DFT results

| compound | system | method | strain energy per atom [meV/atom] | mean in-plane stress σ∥ (positive = tensile) [GPa] |
|---|---|---|---|---|
| 2H delafossite copper aluminum oxide | (10-10)-plane biaxial strain: +1.6% | r2SCAN meta-GGA | 7.603 | 7.460 |